First-principles data

AgInRuH6 (P312)
functional: DFT-HSE06
computed band gap: 1.75 eV

Rb2AuAgTe2 (C2/m), on the lattice of Rb2AuAgSe2
functional: PBE0
computed band gap: 2.49 eV